BaSr2CrF8 [P-1, #2]; DFT-PBEsol; lowest optical phonon frequency at Γ (imaginary shown as negative) 76.21 cm^-1